DFT results

[detailed balance with unit sticking on r2SCAN+rVV10//rev-vdW-DF2] Al(CH3CH(CH2)CH3)2(dmap) adsorbed on Al/Cu-terminated η2-CuAl(001) (axes b < c < a), dmap: 1-dimethylamino-2-propoxide (remark: the same calculation in rev-vdW-DF2 missed its lab check on binding energies): log10 of the desorption rate constant in s⁻¹ (200 °C) = -6.5, log10 of the desorption rate constant in s⁻¹ (300 °C) = -2.0, log10 of the desorption rate constant in s⁻¹ (400 °C) = 1.2